Computed values

We ran r2SCAN meta-GGA on Hf4NiAl (space group I422) and found that its unit-cell parameter a is 6.718 angstrom and its lattice parameter c is 5.001 angstrom. We ran HSE06 hybrid DFT on the (110) face of magnesium boronitride (space group P4/mmm) (4.4 Å thick layer) and found that its calculated VBM–CBM gap is 2.03 eV. When Pt5Ga3 (space group Pbam) is calculated with r2SCAN meta-GGA, the density of states N(E) averaged over approximately EF ± 0.4 eV is 0.279 states/eV per atom, the shear modulus (VRH average) is 49.92 GPa, the VRH-averaged elastic modulus E is 138.4 GPa, the isotropic Poisson ratio (VRH) is 0.386, the longitudinal sound velocity vl (polycrystalline) is 4.035 km/s and the S-wave velocity of the polycrystalline material is 1.738 km/s. We ran DFT (PBEsol) on the (100) face of PuSbTe (space group P4/nmm) (8.5 Å thick layer) and found that its E_surf is 0.89 J/m2. We ran HSE12 on an atomically thin sheet of TaSn2SSe5 (space group Cm) (layer number N = 1) and found that its calculated VBM–CBM gap is 0.00 eV. When Cd substituting for Nb in C15 NbCr2 (space group Fd-3m) (1 in 8) is calculated with TM, the substitution energy E_sub is 1.20 eV. When a neutral As-on-P antisite (site 2 of 2) in Ga4NP2As (space group Pm) (32-atom cell, from the pure elements) is calculated with r2SCAN meta-GGA, the formation energy E_f is 0.26 eV. When the (111) face of Mn2Rh6B (space group Fm-3m) (8.9 Å thick layer) is calculated with HSE06 hybrid DFT (remark: doubtful: it includes the strain energy of another functional's geometry), the E_surf is 1.89 J/m2. We ran optB88-vdW on Lu substituting for Ba (site 1 of 2) in BaTiO3 (space group C2221) (1 in 6) (remark: doubtful) and found that its total spin moment ms of the cell is 0.005 Bohr magnetons and its maximum local spin moment is 0.001 Bohr magnetons. When a neutral Sb antisite on the Bi site in PtBiSb (space group P213) (cell size N_atoms = 24) is calculated with r2SCAN meta-GGA, the density of states N(E) averaged over approximately EF ± 0.4 eV is 0.235 states/eV per atom. We ran DFT (PBEsol) on the (100) face of Sr2Ni3 (space group Immm) (8.4 Å thick layer) and found that its density of states N(E) averaged over approximately EF ± 0.2 eV is 1.184 states/eV per atom. When Hf2Au2In (space group P42/mnm) is calculated with PET-OMat-S (machine-learned potential), the shear modulus (VRH average) is 54.07 GPa, the VRH-averaged elastic modulus E is 142.3 GPa, the elastic constant C11 is 175.4 GPa, the elastic constant C12 is 110.7 GPa, the elastic constant C13 is 95.12 GPa and the elastic constant C33 is 210.8 GPa.